DFT results

formula & case & method & As–Si separation [angstrom] & As–Cl distance (center to ligand) [angstrom] & Cl–As–Cl interatomic angle [degrees] & smallest ∠(Cl–As–Si) [degrees] & widest angle at arsenic between As–Cl and As–Si bonds [degrees] \\
\hline
gaseous As(SiMe3)Cl2⁺ & doublet, cation of: dichloro(trimethylsilyl)arsine & ωB97X-D3(BJ) & 2.544 & 2.102 & 103 & 105 & 106 \\